DFT results

We ran rev-vdW-DF2//r2SCAN+rVV10 on the reaction [C4H7O2]* + HfCl4 → Cl* + [C4H7O2]HfCl3 at a full inhibitor layer of butanoic acid (bound by nPrCOOH + OH* → C4H7O2* + H2O; 3.4 per nm²), less one molecule per cell, on amorphous SiO2 surface with an OH density of 4.1 nm⁻² (1.45 nm² cell) (remark: not checked against measurements; a higher saddle may lie on the way; an unconfirmed saddle; one patch of a glass that a learned potential made; the slab has a lower form) and found that its transition-state energy (relative to the separated reactants) is 0.24 eV and its activation barrier (from the adsorbed state) is 1.77 eV.